HfSSe in R3m, no. 160 by PBE0@PBE -> calculated E_gap 1.5 eV
zinc-blende ZnTe(1 1 0) surface, slab thickness = 6.6 Å by DFT-PBE -> calculated E_gap 1.7 eV [observed: bulk ZnTe (F-43m): band gap 2.3 eV (300 K)]
tetrarooseveltite (bismuth orthoarsenate), (0 0 1) surface, slab thickness = 8.7 Å by hybrid DFT (HSE06) -> calculated E_gap 4.0 eV
ordered Sc0.5In0.5N(1 1 0) surface in P4/mmm, no. 123, slab thickness = 4.6 Å by DFT-PBEsol (remark: doubtful: the gap is so narrow that the bands may be crossed or inverted) -> calculated E_gap 0.1 eV
Ni2CuTe4 in Fd-3m by DFT-PBE -> calculated E_gap 0.0 eV
SnGeSi6O16 in C2/m, no. 12 by DFT (LDA) -> calculated E_gap 3.4 eV
PdPtSi2(0 1 0) surface in P21/m, no. 11, slab thickness = 7.1 Å by DFT (LDA) -> calculated E_gap 0.0 eV
ordered CdTe0.25Se0.75 in P-43m, no. 215 by PBE0 -> calculated E_gap 1.8 eV
Sn3SSe2(10-10) surface in P-3m1, no. 164, slab thickness = 7.2 Å by LAK -> calculated E_gap 1.0 eV
CdI2-type magnesium dibromide, freestanding sheet, number of layers: 1 by DFT (LDA) -> calculated E_gap 4.6 eV [observed: bulk MgBr2 (P-3m1): band gap 8.2 eV]
CoMnF4, (100) slab, film thickness ca. 10 Å, Miller indices {110} in the underlying tetragonal lattice, Br substitution at the outermost F positions by DFT (r2SCAN) -> calculated E_gap 0.0 eV
Cd2SnO4 (dicadmium stannate) in Pbam, no. 55 by HSE06@PBE -> calculated E_gap 2.0 eV